Simulation summary

crystal	system	functional	remark	quadrupole coupling C_Q of ¹⁷O [MHz]
a-InGaZnO₄ model prepared by cooling at 270 K/ps	O atom (bonded to 1 Ga and 3 Zn; 2.72 Å from the defect) at interstitial H (charge -1; as a hydroxyl; nearest metals Ga at 2.5 Å, Ga at 2.6 Å, Zn at 2.6 Å, Ga at 2.8 Å and Zn at 2.9 Å)	LAK on r2SCAN geometries	such values missed their lab check; a learned potential made the glass; it may ionize in a larger cell; metals trap two of the electrons, and in HSE06 such forms are almost never as stable as charge +1	2.29